Formula & System & Theory & Remark & Core-level N 1s binding-energy shift (relative to N bonded to 2 C and W in gaseous W(NtBu)2(NMe2)2) [eV] & Initial-state part of the N 1s shift (relative to N bonded to 2 C and W in gaseous W(NtBu)2(NMe2)2) [eV] & Final-state (screening) part of the N 1s shift (relative to N bonded to 2 C and W in gaseous W(NtBu)2(NMe2)2) [eV] \\
\hline
α-quartz SiO2(0001) with 9.7 geminal silanols per nm² & N atom (in C12H31N4W; bonded to 2 C and W) of reacted W(NtBu)2(NMe2)2 (turned into C12H31N4W (with H from the slab, on O)), coverage 0.70 per nm² & r2SCAN ΔSCF on r2SCAN+rVV10 geometries & not checked against measurements; other products may be lower & -0.41 & 0.17 & -0.58 \\